KCdSbBrF5 (space group P1, triclinic) by HSE06 => computed band gap 5.0 eV